We ran PET-OMat-S (machine-learned potential) on neutral rhodium on the indium site (Rh_In) in RhPt₅In₂ [Pbam] (32-atom cell, from the pure elements) and found that its formation energy is 1.52 eV. When a neutral palladium vacancy (V_Pd) (site 2 of 4) in Nb₂Pd₉Sb [P4/mmm] (24-atom cell, from the pure elements) is calculated with DFT (LDA) (remark: doubtful: it includes the strain energy of another functional's geometry), the formation energy is 2.79 eV. When a neutral fluorine vacancy (V_F) (2-fold site) in K₂NaCdF₆ [I4/m] (30-atom cell, from the pure elements) is calculated with DFT-HSE06 (remark: doubtful: it includes the strain energy of another functional's geometry), the formation energy is -0.27 eV. When a neutral Ga vacancy (site 1 of 2) in Ga2Al3N5 [R3m] (40-atom cell, from the pure elements) is calculated with DFT-HSE06 (remark: doubtful: it includes the strain energy of another functional's geometry), the formation energy is 7.53 eV. We ran DFT-r2SCAN on neutral ruthenium on the arsenic site (Ru_As) in RuAsP [P2/m] (24-atom cell, from the pure elements) and found that its formation energy is 3.67 eV. We ran DFT-HSE06 on a neutral As vacancy in LaRu2SiAs [I4mm] (25-atom cell, from the pure elements) (remark: doubtful: it includes the strain energy of another functional's geometry) and found that its formation energy is 5.21 eV. We ran DFT-PBEsol on the neutral carbon interstitial (Cᵢ) in Ba₈IrO₂ [P1̄] (33-atom cell, from the pure elements) and found that its formation energy is 1.67 eV. We ran vdW-DF3-opt2 on neutral rhodium on the vanadium site (Rh_V) (next to 8 V) in V₈Rh [I4/mmm] (27-atom cell, Rh-rich) (remark: doubtful: it includes the strain energy of another functional's geometry) and found that its formation energy is -1.45 eV. When a neutral bismuth vacancy (V_Bi) in Pt₂BiSe₃ [R3̄m] (48-atom cell, from the pure elements) is calculated with DFT-r2SCAN (remark: doubtful: it includes the strain energy of another functional's geometry), the formation energy is -0.24 eV. We ran optB88-vdW on a neutral S vacancy (site 8 of 9) in Hf4ZrS9Te [P3m1] (45-atom cell, from the pure elements) (remark: doubtful: it includes the strain energy of another functional's geometry) and found that its formation energy is 3.86 eV. When a neutral carbon vacancy (V_C) (next to 6 Ti) in ZrTi₃C₂S₂ [P3m1] (32-atom cell, from the pure elements) is calculated with DFT-HSE06 (remark: doubtful: it includes the strain energy of another functional's geometry), the formation energy is 3.16 eV. When a neutral silicon vacancy (V_Si) in Pt₄GaSi [P4/mmm] (24-atom cell, from the pure elements) is calculated with r2SCAN+SOC (remark: doubtful: it includes the strain energy of another functional's geometry), the formation energy is 3.60 eV. When a neutral Cd vacancy (site 5 of 7) in Cd7ZnSe5Te3 [P3m1] (48-atom cell, from the pure elements) is calculated with DFT-HSE06 (remark: doubtful: it includes the strain energy of another functional's geometry), the formation energy is 3.82 eV. We ran PET-OMat-S (machine-learned potential) on a neutral arsenic vacancy (V_As) (site 1 of 3) in In₅AlAs₆ [P31m] (36-atom cell, from the pure elements) and found that its formation energy is 2.55 eV. We ran DFT-HSE06 on a neutral sulfur vacancy (V_S) in Ag₂TeS [Pc] (32-atom cell, from the pure elements) (remark: doubtful: it includes the strain energy of another functional's geometry) and found that its formation energy is 0.43 eV. We ran DFT-HSE06 on neutral aluminum on the niobium site (Al_Nb) in NbMoAlC [P6₃mc] (32-atom cell, from the pure elements) (remark: doubtful: it includes the strain energy of another functional's geometry) and found that its formation energy is 1.68 eV.